substrate-free HfO2 film 5 cation layers thick, cut parallel to the (101) plane of the tetragonal P42/nmc crystal, indexed on a 3.6 × 3.6 × 5.2 Å cell, with 5 H2O taken up on each face per 45 Å² cell | r2SCAN+rVV10 (remark: the same calculation in HSE06 missed its lab check; it may have no barrier to the lower form; some molecules are loosely bound and turn easily; sensitive to the arrangement of H; only metastable; the k-mesh can miss a band edge) | IP (bulk VBM, average of both sides): 7.09 eV
isolated slab with 8 metal-atom layers built from bulk ferroelectric Pca21 ZrO2 in the (101) orientation, polar axis c, with 3 × (O added as a peroxide) on each face per 37 Å² cell | r2SCAN+rVV10 (remark: the same calculation in HSE06 missed its lab check; the k-mesh can miss a band edge) | IP (bulk VBM, P⁺ surface): 7.08 eV | ionization energy from the bulk VBM at the negative polar surface: 9.03 eV
a free-standing (-101) film of 8 cation layers cut from monoclinic (P21/c) Hf0.5Zr0.5O2, Hf and Zr in alternate planes, with 1 × (O replaced by 2 F) on each face per 35 Å² cell | r2SCAN+rVV10 (remark: the same calculation in HSE06 missed its lab check; the k-mesh can miss a band edge) | IP (bulk VBM, average of both sides): 8.66 eV